Pd, (001) biaxial strain, ε = +0.75% by DFT-PBEsol → ρ0λ within the basal plane 4.011 10⁻¹⁶ Ω m², product of resistivity and electron mean free path along the c direction 4.001 10⁻¹⁶ Ω m², E(ε) − E(0) 0.836 meV/atom, average in-plane stress (tensile positive) 1.117 GPa
tetragonal Nb2TaRu3 [P4/mmm, #123] by DFT (r2SCAN) → ρ0λ within the basal plane 7.644 10⁻¹⁶ Ω m², product of resistivity and electron mean free path along the c direction 8.366 10⁻¹⁶ Ω m², Poisson's ratio νH in the Hill approximation 0.382, longitudinal sound velocity vl (polycrystalline) 5.327 km s⁻¹, transverse elastic wave velocity in the polycrystal 2.325 km s⁻¹, Debye temperature from elastic constants 311.4 K
B2 LuAu, (001) biaxial strain, ε = +1.5% by DFT (r2SCAN) → ρ0λ within the basal plane 10.86 10⁻¹⁶ Ω m², product of resistivity and electron mean free path along the c direction 11.62 10⁻¹⁶ Ω m², average in-plane stress (tensile positive) 2.076 GPa
NiAl [R-3m] by DFT (r2SCAN) → ρ0λ within the basal plane 11.14 10⁻¹⁶ Ω m², product of resistivity and electron mean free path along the c direction 6.818 10⁻¹⁶ Ω m²